First-principles data

We ran r2SCAN on HSE06 geometries on a substitutional Zr impurity at the Hf site adjacent to a substitutional C impurity at the O site in monoclinic HfO2 (charge -1, spin 1/2, on the O site with 4 Hf at a mean 2.20 Å, about C1 symmetry, nucleus: O with 3 Hf at 2.12 to 2.28 Å and 1 Zr at 2.29 Å, 2.69 Å from the atom with the most spin) (remark: this charge is never the stable one; in a test radical the isotropic part was over 25% off the all-electron value) and found that its isotropic ¹⁷O hyperfine coupling a is -18.9 MHz and its axial ¹⁷O hyperfine coupling b (A∥ = a + 2b) is -5.48 MHz.

We ran r2SCAN on HSE06 geometries on a substitutional Pd impurity at the Al site in alpha-Al2O3 (charge -2, spin 1/2, about C1 symmetry, nucleus: O with 3 Al at 1.80 to 1.92 Å and 1 Pd at 2.30 Å, 2.3 Å from the atom with the most spin) (remark: in a test radical the isotropic part was over 25% off the all-electron value) and found that its isotropic ¹⁷O hyperfine coupling a is -53.6 MHz and its axial ¹⁷O hyperfine coupling b (A∥ = a + 2b) is -11.3 MHz.